{"compound": "tetragonal Cd3Mn2SeTe4", "space_group": "I-4m2", "system": "on the lattice of Cd3Zn2SeTe4", "method": "r²SCAN", "net moment [μB/atom]": 1.00}
{"compound": "VNi2Pd", "space_group": "P4/mmm", "method": "SCAN+rVV10", "net moment [μB/atom]": 0.28}
{"compound": "hexagonal Ni2Co3Pd", "space_group": "P-6m2", "system": "-1% biaxial strain in the (11-20) plane", "method": "PBEsol", "net moment [μB/atom]": 1.14}
{"compound": "rhombohedral NaRhF6", "space_group": "R-3", "system": "-2.4% biaxial strain in the (0001) plane", "method": "r²SCAN", "net moment [μB/atom]": 0.25}
{"compound": "rhombohedral LaBiRuAlO6", "space_group": "R3", "system": "at 6 GPa", "method": "r2SCAN+D3(BJ)", "net moment [μB/atom]": 0.10}
{"compound": "tetragonal SrMn2C2", "space_group": "I4/mmm", "method": "WC", "net moment [μB/atom]": 0.65}
{"compound": "Ba3CaFe2O9", "space_group": "P-3m1", "method": "AM05", "remark": "not the ground state", "net moment [μB/atom]": 0.40}
{"compound": "trigonal Mn2NiPt9", "space_group": "P-3m1", "method": "HSE06", "net moment [μB/atom]": 1.03}
{"compound": "cubic TiRuNiAl", "space_group": "F-43m", "system": "on the lattice of TiFeNiAl", "method": "PBEsol", "net moment [μB/atom]": 0.00}
{"compound": "paramontroseite vanadium(IV) oxide", "system": "+3.6% shear strain between [001] and [100]", "method": "HISS", "net moment [μB/atom]": 0.33}
{"compound": "monoclinic NiC2N2SeS", "space_group": "Cm", "method": "HISS", "net moment [μB/atom]": 0.29}
{"compound": "MnNb2O6", "space_group": "C2/m", "method": "WC", "net moment [μB/atom]": 0.56}